Formula, Symmetry, System, Functional, Remark, Result
VN, "P-6m2, hexagonal", "tungsten diffusion by exchange with a vacancy, on V's site, paired with a vacancy of V", DFT-r2SCAN, -, Bader charge of W (at the transition state) 1.59 e; magnetic moment of W (at the transition state) 0.3 μB; relaxation volume (at the transition state) 5.3 Å³; shortest W-N distance (at the transition state) 1.87 Å
bare W(110), -, "surface W atom (bonded to 10 W, and to O and Ru of the adsorbate; 0.1 Å above the adsorbate-free surface's top heavy atom; one of 2 alike) beside reacted RuO4 (split into Ru (on W) and 4 × O (on W)), coverage 0.88 per nm²", r2SCAN on r2SCAN+rVV10 geometries, other products may be lower, "Bader charge of W (ground state) 0.41 e; Bader charge of W (with the core hole, counting its charge) -0.16 e; range of the initial-state W 4f7/2 shifts over the like atoms (highest less lowest) 0.12 eV"